Simulation summary

According to PBE0-D3(BJ)/SMD//B3LYP-D4 with no outer waters, the aqueous conversion of [Zr(C3H3O4)(OH)(H2O)5]²⁺ (dodecahedral, singlet, ligand bound by 2 carboxyl O, protonated at carboxyl O) to [Zr(C3H3O4)(OH)(H2O)5]²⁺ (capped octahedral, singlet, ligand bound by 1 carboxyl O, protonated at carboxyl O) (ligand, in any protonation state: malonate) (remark: not checked against measurements) has a standard free energy change ΔG° at 25 °C of 0.3 kJ/mol. According to LC-ωPBE-D3(BJ)/SMD//B3LYP-D4 with no outer waters, the aqueous conversion of [Ag(C2O4)(H2O)2]⁻ (roughly tetrahedral, singlet, ligand bound by 2 carboxyl O) to [Ag(C2O4)(H2O)]⁻ (T-shaped, singlet, ligand bound by 2 carboxyl O) (balanced by liquid water; ligand, in any protonation state: oxalate) (remark: not checked against measurements) has a standard free energy change ΔG° at 25 °C of 2.8 kJ/mol. According to ωB97M-V/SMD//B3LYP-D4 with 12 explicit outer waters and a learned potential's vibrations, the aqueous conversion of [VO2(C2H4NO2)(H2O)] (trigonal bipyramidal, singlet, ligand bound by 1 amine N and 1 carboxyl O) to [VO2(C2H4NO2)(H2O)2] (octahedral, singlet, ligand bound by 1 amine N and 1 carboxyl O) (balanced by liquid water; ligand, in any protonation state: glycinate) (remark: not checked against measurements; unsure by about 10 kJ/mol) has a standard free energy change ΔG° at 25 °C of 15.0 kJ/mol. At the r²SCAN-D4/SMD//B3LYP-D4 with no outer waters level, the aqueous conversion of [CeCl2(OH)(H2O)5] (dodecahedral, doublet) to [CeCl2(OH)(H2O)4] (pentagonal bipyramidal, doublet) (water in the balanced reaction taken as liquid) (remark: not checked against measurements; Ce's f orbital was held fixed, which can move it by several kJ/mol) shows a standard free energy change ΔG° at 25 °C of 4.7 kJ/mol. According to ωB97M-V/SMD//B3LYP-D4 with 12 explicit outer waters and a learned potential's vibrations, the aqueous conversion of [In(C4H5O6)(H2O)5]²⁺ (octahedral, singlet, ligand bound by 1 carboxyl O, protonated at alcohol O ×2 and carboxyl O) to [In(C4H5O6)(H2O)6]²⁺ (pentagonal bipyramidal, singlet, ligand bound by 1 carboxyl O, protonated at alcohol O ×2 and carboxyl O) (balanced by liquid water; ligand, in any protonation state: L-tartrate) (remark: not checked against measurements; unsure by about 10 kJ/mol) has a standard free energy change ΔG° at 25 °C of 9.0 kJ/mol. According to r²SCAN-D4/SMD//B3LYP-D4 with no outer waters, the aqueous conversion of [Zn(C6H4O2)(H2O)4] (octahedral, singlet, ligand bound by 2 phenolic O) to [Zn(C6H4O2)(H2O)3] (trigonal bipyramidal, singlet, ligand bound by 2 phenolic O) (balanced by liquid water; ligand, in any protonation state: catecholate) (remark: not checked against measurements) has a standard free energy change ΔG° at 25 °C of -2.6 kJ/mol. According to PBE0-D3(BJ)/SMD//B3LYP-D4 with no outer waters, the aqueous conversion of [NiCl2(H2O)4] (octahedral, triplet) to [NiCl2(H2O)3] (square pyramidal, triplet) (water in the balanced reaction taken as liquid) (remark: not checked against measurements) has a standard free energy change ΔG° at 25 °C of 12.5 kJ/mol. At the PBE0-D3(BJ)/SMD//B3LYP-D4 with no outer waters level, the aqueous conversion of [Si(C4H4O5)(OH)3]⁻ (trigonal bipyramidal, singlet, ligand bound by 1 alcohol O and 1 carboxyl O, protonated at carboxyl O) to [Si(C4H3O5)(OH)2]⁻ (square pyramidal, singlet, ligand bound by 1 alcohol O and 2 carboxyl O) (balanced by liquid water; ligand, in any protonation state: L-malate) (remark: not checked against measurements) shows a standard free energy change ΔG° at 25 °C of 18.9 kJ/mol. At the ωB97M-V/SMD//B3LYP-D4 with no outer waters level, the aqueous conversion of [Cu(SO4)2(H2O)4]²⁻ (octahedral, doublet, ligand bound by 2 sulfuryl O) to [Cu(SO4)2(H2O)3]²⁻ (square pyramidal, doublet, ligand bound by 2 sulfuryl O) (balanced by liquid water; ligand, in any protonation state: sulfate) (remark: not checked against measurements) shows a standard free energy change ΔG° at 25 °C of -5.1 kJ/mol. According to LC-ωPBE-D3(BJ)/SMD//B3LYP-D4 with no outer waters, the aqueous conversion of [Ca(C3H2O4)(H2O)7] (square antiprismatic, singlet, ligand bound by 1 carboxyl O) to [Ca(C3H2O4)(H2O)6] (capped trigonal prismatic, singlet, ligand bound by 1 carboxyl O) (balanced by liquid water; ligand, in any protonation state: malonate) (remark: not checked against measurements) has a standard free energy change ΔG° at 25 °C of -5.7 kJ/mol. According to r²SCAN-D4/SMD//B3LYP-D4 with no outer waters, the aqueous conversion of [MoO2Cl(OH)(H2O)2] (distorted octahedral, singlet) to [MoO2Cl(OH)(H2O)] (trigonal bipyramidal, singlet) (balanced by liquid water) (remark: not checked against measurements) has a standard free energy change ΔG° at 25 °C of 10.4 kJ/mol. According to r²SCAN-D4/SMD//B3LYP-D4 with no outer waters, the aqueous conversion of [TiO(C2O4)(OH)2]²⁻ (distorted square pyramidal, singlet, ligand bound by 2 carboxyl O) to [Ti(C2O4)(OH)4]²⁻ (octahedral, singlet, ligand bound by 2 carboxyl O) (balanced by liquid water; ligand, in any protonation state: oxalate) (remark: not checked against measurements) has a standard free energy change ΔG° at 25 °C of 5.1 kJ/mol.